{"compound": "O_3≡Si• defect near the SiO2/Si(001) interface (model 2)", "system": "2.6 Å into the amorphous SiO2 from interface 1, total charge 0, reaction: Si-H + NH3 → Si-NH2 + H2", "method": "HISS", "remark": "one path at one site in one model; an end point may not be fully relaxed; not checked against measurements", "initial-state energy relative to the isolated neutral passivated site and gas-phase NH3 [eV]": -0.01, "ΔE of the final state (reference: passivated site alone at q = 0 and free NH3) [eV]": -0.23}
{"compound": "Si dangling bond (back-bonded to two Ge and one O) near the HfO2/SiO2/Si0.75Ge0.25(001) interface with Si0.75Ge0.25 strained to Si", "system": "0.4 Å into the Si0.75Ge0.25 from interface 4, the lower (001) face of Si0.75Ge0.25 against SiO2, total charge 0, reaction: Si-H + NH3 → Si-NH2 + H2", "method": "r²SCAN+rVV10", "remark": "one path at one site in one model; not checked against measurements", "initial-state energy relative to the isolated neutral passivated site and gas-phase NH3 [eV]": -1.78, "relative energy of the transition structure (zero: neutral passivated defect alone + gaseous NH3) [eV]": 0.98}